Simulation summary

At the r²SCAN+rVV10 on r²SCAN geometries level, Mg_i in amorphous TiO2 (net charge +2, Fermi energy at midgap, cell average over ground-state sites) (remark: not checked against measurements; a learned potential made the glass) shows a solution energy (against bulk Mg) of -5.75 eV and a solution energy (against a free Mg atom) of -7.56 eV. At the RPBE on rescaled r²SCAN geometries level, H trapped at a vacancy of C in HfC (Fm-3m) (H next to 6 Hf, including the vacancy's formation, H taken from H2 gas, removed C referred to the pure element) (remark: not checked against measurements) shows a solution energy (without zero-point energy) of 0.50 eV and a solution energy (with zero-point energy from r2SCAN) of 0.50 eV. According to r²SCAN, Al_i in amorphous Zr61Ni39 (relaxed from the largest voids, site-averaged) (remark: not checked against measurements; a learned potential made the glass) has a solution energy (against bulk Al) of -0.55 eV. According to r²SCAN+rVV10, one N2 molecule in vitreous Si4O5N2 (lowest-energy solute site in one amorphous cell, centred 3.17 Å from the nearest atom of the solute-free host, minimum solute–host separation r(N–O) = 3.05 Å) (remark: not checked against measurements; a learned potential made the glass) has a solution energy (from the free gas, negative if bound) of -0.31 eV and a zero-point correction to the solution energy of 0.03 eV. According to optB86b-vdW on r²SCAN geometries, silver on the carbon site in trigonal tungsten hemicarbide (W2C) (P-31m) (most stable of the symmetry-inequivalent sites) (remark: not checked against measurements) has a solution energy (against bulk Ag and diamond) of 6.02 eV. According to r²SCAN+rVV10 on r²SCAN geometries, interstitial Li in a-SiOₓ with stoichiometry parameter x = 1.5 (net charge +1, Fermi energy at midgap, cell average over ground-state sites) (remark: not checked against measurements; the glass is a bond-switching model) has a solution energy (against bulk Li) of -1.06 eV and a solution energy (against a free Li atom) of -2.68 eV. According to PBEsol on rescaled r²SCAN geometries, an interstitial chlorine atom in trigonal tantalum heminitride (Ta2N) (P-31m) (ground-state site, Cl source: HCl, by-product: H2) (remark: not checked against measurements; the lowest interstitial has a host atom off its site, which may take a high barrier to reach) has a solution energy (without zero-point energy) of 5.85 eV and a solution energy (with zero-point energy from r2SCAN) of 5.87 eV. According to rev-vdW-DF2 on r²SCAN+rVV10 geometries, one HF molecule in fluorinated silicate glass (SiOF) containing 7 at.% F (Si36F8O68 cell) (lowest-energy solute site in one amorphous cell, centred 2.54 Å from the nearest atom of the solute-free host, minimum solute–host separation r(H–F) = 1.69 Å) (remark: not checked against measurements; the glass is a bond-switching model) has a solution energy (from the free gas, negative if bound) of -0.37 eV. At the PBEsol on r²SCAN geometries level, an added Sn atom in a-SiN:H (H content 20 at.%) (net charge +2, Fermi energy at midgap, cell average over ground-state sites) (remark: not checked against measurements; the glass is a bond-switching model; the guest binds to a flaw of the glass in some cells) shows a solution energy (against bulk Sn) of 2.47 eV and a solution energy (against a free Sn atom) of -1.09 eV. At the r²SCAN+rVV10 on rescaled r²SCAN geometries level, O bound to the Hf vacancy in cubic hafnium(III) nitride (HfN) (Fm-3m) (O coordinated by 3 Hf and 4 N, vacancy formation energy included, O from H2O releasing H2, removed Hf referenced to elemental Hf) (remark: not checked against measurements; a site further from the vacancy may bind it more) shows a solution energy (without zero-point energy) of 3.11 eV and a solution energy (with zero-point energy from r2SCAN) of 2.92 eV. At the r²SCAN level, interstitial Ca in a-SiOₓ with stoichiometry parameter x = 1.5 (net charge +1, Fermi energy at midgap, cell average over ground-state sites) (remark: not checked against measurements; the glass is a bond-switching model; the glass settled further in some cells) shows a solution energy (against bulk Ca) of -0.44 eV and a solution energy (against a free Ca atom) of -2.54 eV. According to r²SCAN+rVV10 on r²SCAN geometries, an extra Mg atom in phosphosilicate glass with one P to eight Si (charge +1, Fermi level at mid-gap, mean over cells' lowest sites) (remark: not checked against measurements; the glass is a bond-switching model; an electronic state is unsure) has a solution energy (against bulk Mg) of -0.46 eV and a solution energy (against a free Mg atom) of -2.27 eV. At the r²SCAN+rVV10 on rescaled r²SCAN geometries level, an interstitial oxygen atom in cubic ruthenium monosilicide (RuSi) (Pm-3m) (ground-state site, O source gas: O2) (remark: not checked against measurements) shows a solution energy (without zero-point energy) of 1.64 eV and a solution energy (with zero-point energy from r2SCAN) of 1.66 eV. According to DD-PBE0 on r²SCAN geometries, Ru_i in amorphous TiO2 (net charge +2, Fermi energy at midgap, cell average over ground-state sites) (remark: not checked against measurements; a learned potential made the glass) has a solution energy (against a free Ru atom) of -5.90 eV. According to PBEsol on rescaled RPBE geometries, an interstitial carbon atom in cubic elemental iron (Fe) (Im-3m) (FM, ground-state site, C–Fe CN = 6, μ_C from CH4 less the released H2) (remark: the same calculation in RPBE missed its lab check on heats of solution) has a solution energy (without zero-point energy) of 2.11 eV and a solution energy (with zero-point energy from RPBE) of 1.57 eV. According to r²SCAN+rVV10, one H2O molecule in organosilicate glass (SiCOH) with CH3/Si = 1 (Si22C22O33H66 model) (lowest-energy solute site in one amorphous cell, centred 2.29 Å from the nearest atom of the solute-free host, minimum solute–host separation r(H–O) = 2.09 Å) (remark: not checked against measurements; the glass is a bond-switching model) has a solution energy (from the free gas, negative if bound) of -0.47 eV and a zero-point correction to the solution energy of 0.07 eV. According to r²SCAN, interstitial Mo in a-Si:H with 10 at.% H (net charge +1, Fermi energy at midgap, cell average over ground-state sites) (remark: not checked against measurements; a learned potential made the glass; charge or spin leaves the guest in some cells; the glass settled further in some cells) has a solution energy (against bulk Mo) of 0.60 eV and a solution energy (against a free Mo atom) of -5.01 eV. According to r²SCAN, Nb_i in amorphous WN (relaxed from the largest voids, site-averaged) (remark: not checked against measurements; a learned potential made the glass) has a solution energy (against bulk Nb) of -0.92 eV. At the optB86b-vdW on r²SCAN geometries level, manganese on the titanium site in tetragonal dititanium nitride (Ti2N) (P42/mnm) (chemical-potential range limited by precipitation of the pure elements or by vacancies forming spontaneously, without other compounds as competing phases) (remark: not checked against measurements) shows a solution energy (Ti-rich, Mn from bulk Mn) of 1.73 eV and a solution energy (N-rich, Mn from bulk Mn) of -0.44 eV. According to r²SCAN+rVV10, one H2 molecule in hydrogenated amorphous silicon, with 10% H (modelled as H12Si108) (at one cell's lowest site, centred 2.89 Å from the nearest atom of the undisturbed glass, closest contact H to Si 2.66 Å) (remark: not checked against measurements; a learned potential made the glass) has a solution energy (from the free gas, negative if bound) of 0.01 eV and a zero-point correction to the solution energy of 0.07 eV. At the r²SCAN+rVV10 level, one H2 molecule in vitreous HfSiO4 (lowest-energy solute site in one amorphous cell, centred 2.73 Å from the nearest atom of the solute-free host, minimum solute–host separation r(H–O) = 2.54 Å) (remark: not checked against measurements; a learned potential made the glass) shows a solution energy (from the free gas, negative if bound) of -0.21 eV and a zero-point correction to the solution energy of 0.08 eV. According to HSE06 on r²SCAN geometries, an extra La atom in amorphous fluorosilicate glass (SiOF) with 7% F (net charge +2, Fermi energy at midgap, cell average over ground-state sites) (remark: not checked against measurements; the glass is a bond-switching model) has a solution energy (against a free La atom) of -4.60 eV. At the r²SCAN level, an extra Sb atom in organosilicate glass (SiCOH), CH2 bridge fraction 25% (net charge -1, Fermi energy at midgap, cell average over ground-state sites) (remark: not checked against measurements; the glass is a bond-switching model) shows a solution energy (against bulk Sb) of 3.31 eV and a solution energy (against a free Sb atom) of 0.76 eV. According to r²SCAN+rVV10 on r²SCAN geometries, an added aluminum atom in sp²-hybridized amorphous BN (net charge +1, Fermi energy at midgap, cell average over ground-state sites) (remark: not checked against measurements; the glass is a bond-switching model) has a solution energy (against bulk Al) of -3.37 eV and a solution energy (against a free Al atom) of -7.11 eV.